With HSE, we obtain for the molybdenum interstitial in ordered In₀.₂₅Al₀.₇₅As in P-43m, no. 215 (alloy with ordered site occupancies) a distance between Mo and its nearest neighbor Al in the +2 charge state of 2.60 Å, a distance between Mo and its nearest neighbor Al in the +1 charge state of 2.57 Å and a distance between Mo and its nearest neighbor Al in the 0 charge state of 2.55 Å.